{"compound": "gaseous Cr(PF3)3", "method": "PBE0-D3(BJ)", "remark": "a ground state's spin is unsure", "energy of the singlet relative to the quintet [kJ/mol]": 34.5, "ΔE_T–Q (E_triplet − E_quintet) [kJ mol⁻¹]": 64.3}